Calculations on the gas-phase dissociative ionization e⁻ + MoO2(OMe) → MoO(OMe) + O⁺ + 2 e⁻ with B2GP-PLYP-D3(BJ)//ωB97X-D3(BJ) (remark: not checked against measurements) yield a thermochemical reaction threshold ΔE(0 K) of 20.19 eV.
Calculations on PdPb2 (space group I4/mcm) (r2SCAN structure) with r²SCAN + spin-orbit coupling yield a product of bulk resistivity and electron mean free path for current along a, with constant mean free path of 13.5 ×10⁻¹⁶ Ω m², a ρ₀λ product along c (constant mean free path approximation) of 16.1 ×10⁻¹⁶ Ω m² and a constant-mean-free-path ρλ (harmonic mean over the three principal axes) of 14.3 ×10⁻¹⁶ Ω m².
With r²SCAN with HSE06 band edges + a hydrogenic model with r²SCAN's band mass, we obtain for Si on Zn's site in Zn2SnO4 (space group P4122) (on the 4c site with 4 O neighbours at a mean 1.99 Å, in the growth that favours it most, with chemical potentials relative to the elements of -3.68 eV for Si and -0.48 eV for Zn) (remark: not checked against measurements) a defect formation energy of the +1 charge state for E_F at the valence band edge of -1.12 eV and a defect formation energy of the 0 charge state for E_F at the valence band edge of 2.12 eV.
Calculations on the reaction Mo(PhEt)2 → C16H19Mo* + H* (by C-H scission; Mo(PhEt)2 = bis(ethylbenzene)molybdenum) at a full inhibitor layer of butanethiol (bound by BuSH → C4H9S* + ½ H2; 5.9 per nm²), less one molecule per cell, on clean (110) surface of molybdenum (1.54 nm² cell) with r²SCAN+rVV10 (remark: not checked against measurements; an unconfirmed saddle) yield a barrier height measured from the adsorbed state of 1.85 eV.